Calculated properties

monoclinic Pd₆Ni₂AgSn₃ in C2/m, monoclinic was studied in BLYP, where its density of states within about 0.4 eV of the Fermi energy equals 0.381 states/eV per atom.
Within PBEsol, rhombohedral NiGaF₆ in R3̄, rhombohedral (treated as non-magnetic) is found to have a density of states within about 0.4 eV of the Fermi energy of 0.602 states/eV per atom and an energy with respect to the ferromagnetically initialized state of 211.5 meV per Ni atom.
rhombohedral BiSb₃Se₃ in R3̄m, rhombohedral (at the lattice parameters of BiSb₃Te₃) was studied in rVV10, where its density of states within about 0.4 eV of the Fermi energy equals 0.180 states/eV per atom.
tetragonal SrCu₄Sn₂ in I4/mcm, tetragonal was studied in LDA, where its density of states within about 0.4 eV of the Fermi energy equals 0.295 states/eV per atom.
monoclinic WCr₁₀ in C2/m, monoclinic was studied in r2SCAN, where its density of states within about 0.4 eV of the Fermi energy equals 0.661 states/eV per atom.
monoclinic Zr₂V₆SiGe₃ in C2, monoclinic was studied in MGGAC, where its density of states within about 0.4 eV of the Fermi energy equals 0.684 states/eV per atom, its spin polarisation near the Fermi level equals 17.73 % and its largest on-site spin moment equals 1.371 μ_B.
monoclinic V₃Hf₂Ta₃C₈ in P2/m, monoclinic was studied in vdW-DF2, where its density of states within about 0.4 eV of the Fermi energy equals 0.411 states/eV per atom.
orthorhombic Zr₂TiCo₃Cu₆ in Fmmm, orthorhombic was studied in HSE06, where its density of states within about 0.4 eV of the Fermi energy equals 0.256 states/eV per atom.